tetragonal Ti<sub>2</sub>RuAl (P4/mmm); PBE; cell volume per atom 15.4 Å³ per atom
hcp Cu, -1.2% biaxial strain in the (11-20) plane; PBEsol; near-Fermi-level density of states (DOS, window half-width ≈ 0.2 eV) 0.319 states/eV per atom; mean carrier speed at the Fermi energy 9.669 10⁵ m/s; strain energy 2.991 meV per atom; average in-plane stress (tensile positive) -3.166 GPa
FeCoNi2 (R3m); MEAM (force field) (remark: without LO-TO splitting); highest Γ-point phonon frequency 304 cm-1
calcite-type manganese carbonate; PBE+U (remark: not the ground state); calculated bandgap 3.40 eV
AlN, -1.5% biaxial strain in the (0001) plane, other dimensions held; PBE; lowest zone-center optical phonon frequency (negative if imaginary) 232.8 cm-1
ZnSc<sub>2</sub>O<sub>4</sub> spinel, +2% biaxial strain in the (001) plane, other dimensions held; PBEsol; strain energy 10.16 meV per atom; average in-plane stress (tensile positive) 6.661 GPa
cubic Ti<sub>3</sub>Sn (Pm-3m), -0.75% uniaxial strain along [001]; PBEsol; near-Fermi-level density of states (DOS, window half-width ≈ 0.2 eV) 1.361 states/eV per atom; mean carrier speed at the Fermi energy 1.929 10⁵ m/s; strain energy 0.066 meV per atom; axial stress under uniaxial loading (tensile positive) -0.128 GPa
monoclinic MnCo<sub>2</sub>Pd<sub>5</sub> (Pm); PW91; near-Fermi-level density of states (DOS, window half-width ≈ 0.2 eV) 0.965 states/eV per atom; spin polarisation of the electronic states near the Fermi level -55.51 %; largest local spin magnetic moment μ<sub>spin</sub> 3.555 μB
VReIrPt (Pmm2); PBE; ΔE<sub>f</sub> -0.41 eV/atom
SnSSe, sheet, on the lattice of PtSSe; PET-OMAD-S (machine-learned potential); lowest zone-center optical phonon frequency (negative if imaginary) 137.4 cm-1
LiBiS2 (R-3m); PET-OMat-S (machine-learned potential); ΔE<sub>f</sub> -0.74 eV/atom
monoclinic Mg<sub>4</sub>Zn<sub>3</sub>O<sub>7</sub> (Cm), +1.5% uniaxial strain along [001]; PBEsol; effective mass of electrons 0.28 m0
tetragonal ordered Sc<sub>0.8</sub>Ga<sub>0.2</sub>N (I4/mmm); r2SCAN; effective mass of electrons 0.26 m0
monoclinic Ga<sub>8</sub>P<sub>3</sub>As<sub>3</sub>Sb<sub>2</sub> (Pm), +5.4% shear strain between [001] and [010]; PBE0@PBE (remark: doubtful: a single step from semilocal orbitals may not be sound here); calculated bandgap 1.32 eV
orthorhombic TaNbMo<sub>2</sub>P<sub>4</sub> (Imm2); PET-OMat-S (machine-learned potential); ΔE<sub>f</sub> -0.79 eV/atom
MnNbSb2 (P-3m1); PET-OMat-S (machine-learned potential); lowest zone-center optical phonon frequency (negative if imaginary) 137.8 cm-1